{"formula": "ordered In0.5Ga0.5S", "sg": "R3m, no. 160", "case": "Cd atom occupying a Ga lattice site, 1 in 7", "xc": "PBE+D3(BJ)", "cell length a [Å]": 3.770, "unit-cell parameter c [Å]": 23.26, "mean distance between the dopant and its 4 nearest neighbours [Å]": 2.617, "volumetric strain based on volume per atom [%]": 0.556}
{"formula": "ordered InAs0.5Sb0.5", "sg": "P3m1, no. 156", "case": "Zn atom occupying an In lattice site (next to 3 As and 1 Sb), 5.56% Zn", "xc": "GGA-PBEsol", "cell length a [Å]": 4.407, "unit-cell parameter c [Å]": 7.349, "mean distance between the dopant and its 4 nearest neighbours [Å]": 2.551, "volumetric strain based on volume per atom [%]": -1.572}
{"formula": "AuZnGa", "case": "(10-10) film, about 12 Å thick (on the ordered crystal's own axes)", "xc": "GGA-PBEsol", "cell length a [Å]": 3.285, "b-axis length [Å]": 7.205, "⟨d_NN⟩ [Å]": 2.633, "vertical height h between the lowest and highest atoms [Å]": 10.79}
{"formula": "ZnSe", "sg": "Imm2, no. 44", "case": "Cl atom occupying a Se lattice site, under -0.75% of biaxial strain in the (110) plane, 1 in 16", "xc": "GGA-PBEsol", "cell length a [Å]": 3.957, "b-axis length [Å]": 4.054, "unit-cell parameter c [Å]": 5.596, "mean distance between the dopant and its 4 nearest neighbours [Å]": 2.560, "volumetric strain based on volume per atom [%]": 1.084}
{"formula": "MoS2", "case": "Sb atom occupying a Mo lattice site in a sheet, 1 in 12", "xc": "GGA-PBE", "cell length a [Å]": 3.244, "vertical height h between the lowest and highest atoms [Å]": 3.126, "mean distance between the dopant and its 6 nearest neighbours [Å]": 2.591, "relative variation of the area per atom [%]": 3.936}
{"formula": "corundum-type Ga2O3", "case": "Sn atom occupying a Ga lattice site, 1 in 16", "xc": "GGA-PBEsol", "cell length a [Å]": 5.061, "unit-cell parameter c [Å]": 13.58, "mean distance between the dopant and its 6 nearest neighbours [Å]": 2.098, "volumetric strain based on volume per atom [%]": 3.158}
{"formula": "matlockite-type BaFI", "xc": "GGA-PBEsol", "cell length a [Å]": 4.613, "unit-cell parameter c [Å]": 7.898, "calculated density [g/cc]": 5.598, "⟨d_NN⟩ [Å]": 2.969, "smallest interatomic separation [Å]": 2.675, "observed": "a = 4.66 Å (PbFCl type); BaFI (P4/nmm): density 5.45 g/cm³ (Eu-doped)"}
{"formula": "Te", "sg": "P3121, no. 152", "case": "Br at a substitutional site, 1 in 27", "xc": "GGA-PBE", "remark": "doubtful: the k-mesh, or the interpolation on it, may be too coarse", "cell length a [Å]": 4.625, "unit-cell parameter c [Å]": 5.820, "mean distance between the dopant and its 2 nearest neighbours [Å]": 3.061, "volumetric strain based on volume per atom [%]": -0.234}
{"formula": "TiTaRu2", "sg": "P4/mmm, no. 123", "case": "Zr atom occupying a Ti lattice site, 1 in 8", "xc": "r²SCAN", "cell length a [Å]": 3.120, "unit-cell parameter c [Å]": 6.274, "mean distance between the dopant and its 8 nearest neighbours [Å]": 2.728, "volumetric strain based on volume per atom [%]": 1.248}
{"formula": "InAl2N3", "sg": "Cmc21", "case": "Si substituting for Al (site 2 of 2), 1 in 8", "xc": "LDA", "cell length a [Å]": 3.175, "b-axis length [Å]": 16.84, "unit-cell parameter c [Å]": 5.241, "mean distance between the dopant and its 4 nearest neighbours [Å]": 1.794, "volumetric strain based on volume per atom [%]": -0.185}
{"formula": "Bi3AlO6", "sg": "R3, no. 146", "case": "Sn atom occupying a Bi lattice site (site 3 of 3), 1 in 9", "xc": "GGA-PBE", "cell length a [Å]": 5.798, "unit-cell parameter c [Å]": 14.62, "mean distance between the dopant and its 6 nearest neighbours [Å]": 2.129, "volumetric strain based on volume per atom [%]": -3.010}
{"formula": "YScInN3", "sg": "I4mm, no. 107", "case": "C atom occupying a N lattice site (next to 4 In, 1 Sc and 1 Y), 1 in 15", "xc": "r²SCAN", "cell length a [Å]": 3.325, "unit-cell parameter c [Å]": 14.22, "mean distance between the dopant and its 6 nearest neighbours [Å]": 2.384, "volumetric strain based on volume per atom [%]": 0.964}